crystal  space group  case  method  remark  result
ZrCl4 adsorbed on silicon (100)-(2×1) with one NH2 and one H on every dimer, the NH2 groups lined up on the same side of the row  -  coverage 0.85 per nm², intact  r2SCAN+rVV10  not checked against measurements  binding energy to the surface (negative if bound) -1.79 eV
anatase TiO2 supercell of 8 formula units with 1 B substituting for Ti and 1 F for O  -  lowest arrangement found, stress-free  r2SCAN+rVV10  this method missed its lab check; these methods wrongly put other TiO2 phases below rutile  energy relative to rutile 44.7 meV per formula unit
a-Ga2O3  -  O atom (bonded to 3 Ga; 3.15 Å from the defect) at an O vacancy holding two H (charge 0; as two H on metals; the missing O was bonded to 3 Ga; nearest metals Ga at 1.7 Å, Ga at 1.9 Å, Ga at 2.1 Å, Ga at 2.9 Å and Ga at 3.2 Å)  DFT (r2SCAN)  such values missed their lab check; a learned potential made the glass  C_Q(¹⁷O) 6.33 MHz; ηQ 0.23
monoclinic HfO2  P21/c  Ag on Hf's site, net spin 0 μB at charge +1 and 1 μB at charge 0  DD-r2SCAN  one charge is never the lowest (negative U); one vibration describes it poorly; such values missed their lab check  effective phonon energy at charge +1, +1/0 configuration coordinate 78 meV; HR factor, q = 0, starting at the q = +1 geometry 53; effective phonon energy at charge 0, +1/0 configuration coordinate 28 meV
wurtzite Al0.75Sc0.25N with 16.7% La on the cation sublattice  -  (0001) film at +1% biaxial strain, one quasi-random Al28Sc12La8N48 cell  r2SCAN+rVV10  not checked against measurements  lattice constant a 3.397 Å; c-axis length 5.151 Å
the aqueous equilibrium [Cu(C2H4NO2)(H2O)4]⁺ + C2H4NO2⁻ ⇌ [Cu(C2H4NO2)2(H2O)] + 3 H2O  -  ligand, in any protonation state: glycinate  PBE0-D3(BJ)/SMD//B3LYP-D4 with no outer waters  the same calculation in ωB97M-V/SMD missed its lab check; the method's mean absolute error on like measurements is 8.8 log units  log10 K_assoc at T = 25 °C 17.3
InGaZnO4 in a low-density amorphous state at 5.53 g/cm³  -  O atom (bonded to 1 In, 1 Ga and 1 Zn; 2.38 Å from the defect) at an O vacancy holding one H (charge +1; as H on metal; the missing O was bonded to 3 In and 1 Ga; nearest metals Ga at 1.9 Å, In at 2.3 Å, In at 2.4 Å, In at 2.5 Å and In at 3.0 Å)  DFT (r2SCAN)  such values missed their lab check; a learned potential made the glass  C_Q(¹⁷O) 4.57 MHz; ηQ 0.64
W (110), bare  -  reaction [C5H14NSi]* + TaCl5 → Cl* + [C5H14NSi]TaCl4* at a full inhibitor layer of (dimethylamino)trimethylsilane (bound by SiMe3(NMe2) → SiC5H14N* + ½ H2; 2.0 per nm²), 1.48 nm² cell, gas at 10 Pa  transition-state theory on rev-vdW-DF2//r2SCAN+rVV10  not checked against measurements; an unconfirmed saddle; its electronic state is in doubt; other bonds change too; the product can fall back, so it assumes a further step that takes 1 s; with estimated vibrations  log10 of the net rate per site in s⁻¹ at 250 °C, ignoring competing reactions -3.5; log10 of the net rate per site in s⁻¹ at 400 °C, ignoring competing reactions -3.1; log10 of the net rate per site in s⁻¹ at 550 °C, ignoring competing reactions -4.5
Rh (elemental rhodium)  Fm-3m, No. 225  substitutional Ir on the Rh site at the 1/2⟨110⟩ edge dislocation, Burgers vector 1/2⟨110⟩, line along ⟨112⟩, glide plane (111), one defect per 9.3 Å of line  DFT-PBEsol  the same calculation in r2SCAN missed its lab check in other metals; only the best place tried, as it's hardly bound or is repelled  Eb to the dislocation, positive if attractive 0.02 eV
Ti_Al substitutional defect at the coincidence interface between NiAl(110) and O-terminated SiO2(0001) (α-quartz)  -  substituting on the most open Al site, one solute atom per 1.74 nm², matched at 15:8 surface cells, rotated by 30°, SiO2 strained by 2.9% and 0.8%  DFT (r2SCAN)  not checked against measurements; an idealized interface, with no sites tried inside the SiO2; the partner has distorted  segregation energy relative to a substitutional site in bulk NiAl (negative = favorable segregation) -0.26 eV
gas-phase dissociative electron attachment e⁻ + SnMe(NH2) → Sn(NH2)⁻ + CH3  -  -  B2GP-PLYP-D3(BJ)//ωB97X-D3(BJ)  not checked against measurements  thermodynamic threshold energy at 0 K 1.91 eV
gas-phase ion-pair formation e⁻ + CF3CF=CHF → CF3CFCF⁺ (rearranged) + H⁻ + e⁻  -  parent molecule: (Z)-1,2,3,3,3-pentafluoropropene  B2GP-PLYP-D3(BJ)//ωB97X-D3(BJ)  not checked against measurements  thermodynamic threshold energy at 0 K 11.78 eV